Computed values

| compound | symmetry | system | functional | remark | result |
|---|---|---|---|---|---|
| LaRuPdSi2 | I-4m2 | Zr substituting for La, 1 in 9 | DFT (r2SCAN) | - | density of states within about 0.4 eV of the Fermi level 0.502 states/eV per atom |
| C15 GdIr₂ | - | Gd-site Hf, 1 in every 8 substituted | PET-OMat-S (machine-learned potential) | - | substitution energy 0.36 eV |
| baddeleyite-type NOTa | - | (1 1 0) surface plane, thickness t = 10.5 Å | DFT-PBEsol | - | ionization energy 5.38 eV |
| AlB2-type ZrB2 | P6/mmm | Cu substituting for Zr, 25% Cu | r2SCAN+SOC | - | density of states within about 0.4 eV of the Fermi level 0.242 states/eV per atom |
| AgCoY₄ | C2/c, No. 15 | - | hybrid DFT (HSE06) | doubtful: it includes the strain energy of another functional's geometry | energy of formation -0.08 eV/atom |
| NbPd₂ | Immm, No. 71 | (0 1 0) surface plane, thickness t = 7.8 Å | TASK | - | theoretical band gap 0.00 eV |
| ordered InAs₀.₇₅Sb₀.₂₅ | I-42m, No. 121 | - | DFT (r2SCAN) | - | lattice constant a 6.235 Å; lattice constant c 12.40 Å |
| Cu₂S₄V | P-42m, No. 111 | nanosheet, 1 monolayer | rVV10 | - | cleavage energy 0.38 J/m2 |
| In₂ScY₂ | P4/mbm, No. 127 | (1 0 0) surface plane, thickness t = 11.7 Å | DFT (r2SCAN) | - | surface energy 1.41 J/m2 |
| C₂InNb₄Ni | P-6m2, No. 187 | - | DFT-PBEsol | - | energy of formation -0.43 eV/atom |
| GeNiV | P2₁/m, No. 11 | (0 1 0) surface plane, thickness t = 4.0 Å | DFT (LDA) | - | density of states within about 0.2 eV of the Fermi level 0.810 states/eV per atom |
| ordered Ta₀.₂Nb₀.₈Ru | P4/m, No. 83 | - | HISS | - | density of states within about 0.2 eV of the Fermi level 0.414 states/eV per atom |
| RuCuO4 | Pnc2 | neutral O vacancy (next to 2 Cu and 1 Ru), 24-atom cell, from the pure elements | DFT-PBEsol | - | defect formation energy 1.62 eV |
| LaRuSi₂ | P2₁/m, No. 11 | (0 1 0) surface plane, thickness t = 4.1 Å | r2SCAN+SOC | doubtful: it includes the strain energy of another functional's geometry | surface energy 1.36 J/m2 |
| Te₂Y₆Zn | P-62m, No. 189 | neutral antisite Zn on the Te sublattice, 27-atom host supercell, chemical potentials taken from the elemental phases | optB88-vdW | doubtful: it includes the strain energy of another functional's geometry | defect formation energy 2.39 eV |
| NiPTi | Pnma, No. 62 | (0 0 1) surface plane, thickness t = 13.7 Å | DFT (r2SCAN) | - | mean distance to the nearest neighbour 2.345 Å; distance between the film's outermost nuclei 12.59 Å; shortest distance between two atoms 2.227 Å |